Computed values

Q: What does DFT-r2SCAN give for S at the Σ5 (210)[001] symmetric tilt grain boundary in fcc Cu (1.17 solute atoms per nm²) (remark: this method missed its lab check)?
A: The strongest-binding-site segregation energy, relative to the most stable site in bulk Cu (negative if bound) is -1.16 eV.